Calculated properties

wurtzite zinc(II) oxide, Na substituting for Zn neighboring N substituting for O, charge -1, spin 1/2, about C3v symmetry, nucleus: Zn with 4 O at 1.97 to 2.00 Å, 2.89 Å from the atom with the most spin | DD-PBE0 on HSE06 geometries | quadrupole coupling eQVzz/h of ⁶⁷Zn: 6.09 MHz | net spin on the atom (in its Voronoi cell): 0.004 electrons
TiO2 (titania) (space group I41/amd), anatase, shear system (010)[100], all other stress components zero | GGA-PBEsol (remark: the same calculation in r2SCAN missed its lab check; in r2SCAN an instability sets in before the peak) | ideal shear strength (first peak of the true stress): 19.9 GPa
loss of one H atom from adsorbed (CH3)2NNH2 to the Ru(0001) surface, leaving CH3N(CH2)NH2* and H*, at a C2H5 precoverage of 4.9 per nm², lateral cell area: 1.02 nm² | harmonic transition-state theory on rev-vdW-DF2 (remark: this method missed its lab check on clean surfaces' barriers; the layer has a lower arrangement that the search missed; the search may have missed a lower arrangement of the layer; may be too fast, as any rise to the separated fragments isn't counted) | log10 of the forward rate constant in s⁻¹ (200 °C): 5.0 | log10 of the forward rate constant in s⁻¹ (300 °C): 6.2 | log10 of the forward rate constant in s⁻¹ (400 °C): 7.1
periclase (magnesia), Li substituting for Mg neighboring Ga substituting for Mg, charge +1, spin 1/2, about Cs symmetry, nucleus: Ga with 6 O at 1.99 to 2.06 Å, part of the defect, 3.61 Å from the atom with the most spin | r2SCAN on HSE06 geometries (remark: HSE06, which gave the structure, may spread the hole too far) | quadrupole coupling eQVzz/h of ⁶⁹Ga: -3.03 MHz | net spin on the atom (in its Voronoi cell): -0.001 electrons
AlN(0001), with three F for every four top Al atoms, surface Al atom (bonded to 3 N and F; 1.8 Å below the adsorbate-free surface's top heavy atom) beside intact adsorbed HNMe2, coverage 1.00 per nm² | r2SCAN ΔSCF on r2SCAN+rVV10 geometries (remark: its lab check passed, but had no case like this; the slab has an unscreened polarization field; a bond of the surface opens) | final-state (screening) part of the Al 2p3/2 shift (relative to the substrate's own line): 0.30 eV
AlH3(N(CH3)3) adsorbed on Al/Sc-terminated Al3Sc(111) precovered with 2.5 (MeCp) per nm², 2.03 nm² cell | rev-vdW-DF2 (remark: the surface itself rearranges; the layer rearranges into a higher form than its reference, and a lower one may exist; it may split as it lands; may include a further rebuilding of the surface) | net Bader charge on the adsorbate: -0.10 e | work function change on adsorption: -0.48 eV | highest harmonic wavenumber of the adsorbate: 3058 cm-1
amorphous In-Ga oxide (In:Ga = 1:2), In atom (with a share of the trapped electrons; neighbours O at 2.17, 2.19, 2.20 and 2.25 Å; nearest metal In at 2.94 Å; 1.91 Å from the defect) at an O vacancy holding one H (charge -1; as H on metal; the missing O was bonded to 2 In and 1 Ga; nearest metals In at 1.9 Å, In at 1.9 Å, Ga at 1.9 Å, In at 3.3 Å and Ga at 3.5 Å) | r2SCAN ΔSCF (remark: not checked against measurements; a learned potential made the glass; metals trap two of the electrons, and in HSE06 such forms are almost never as stable as charge +1; without the cell's charged background, about 0.2 eV higher per unit of positive charge) | core-level In 3d binding-energy shift (relative to its element's mean in the defect-free film): -0.29 eV
wurtzite gallium(III) nitride, P substituting for N neighboring Mn substituting for Ga, charge q = 0, electron spin 2, symmetry ≈ C_3v | HSE | net spin on all the Ga atoms: 0.09 electrons | net spin on all the Mn atoms: 3.92 electrons | net spin on all the N atoms: 0.17 electrons | net spin on all the P atoms: -0.19 electrons
Ir(CH2CHCHCH2)Cp → O3 → H2 thermal ALD of Ir on Ir(211), doses: 10 Pa for 2 s then 100 Pa for 10 s then 100 Pa for 10 s, with 5 s purges | a mean-field microkinetic model on RPBE//rev-vdW-DF2 (worse than guessing on published processes) (remark: this model missed its lab check; every site acts as a step edge in the model; the precursor already loosens a ligand as it lands; the model has no sink for the precursor's carbon, so any that stays limits growth; etching; that may be false, as this functional puts deposition too far uphill; etching may be this functional's error) | net Ir growth per cycle (100 °C): -6.6e+06 atoms/nm² | net Ir growth per cycle (200 °C): -5.8e+06 atoms/nm² | net Ir growth per cycle (300 °C): -5.3e+06 atoms/nm² | net Ir growth per cycle (400 °C): -4.9e+06 atoms/nm²
W(110) (clean surface), reacted SiCl2 (split into ClSi (on W) and Cl (on W)), areal coverage of 0.88 per square nanometer | r2SCAN on r2SCAN+rVV10 geometries (remark: other products may be lower) | work function with the adsorbate: 4.98 eV
amorphous In-Zn oxide (In:Zn = 2:1), O atom (bonded to 2 In and 2 Zn; 3.59 Å from the defect) at an O vacancy (charge +2; the missing O was bonded to 2 In and 1 Zn; nearest metals In at 2.1 Å, Zn at 2.4 Å, In at 3.0 Å, Zn at 3.0 Å and In at 3.2 Å) | LAK on r2SCAN geometries (remark: such values missed their lab check; a learned potential made the glass; includes a lasting rearrangement of the glass) | quadrupole coupling C_Q of ¹⁷O: 1.92 MHz
Mo at the Ru(0001)/N-terminated wurtzite AlN(000-1) coincidence interface, substitutional at the most loosely packed Ru site, 0.76 nm² per solute, 4:3 supercell matching, rotation 30°, in-plane strain in AlN of 0.5% and 0.5% | r²SCAN (remark: not checked against measurements; an idealized interface, with no sites tried inside the AlN) | segregation energy from a substitutional site in bulk Ru (negative if bound): -0.68 eV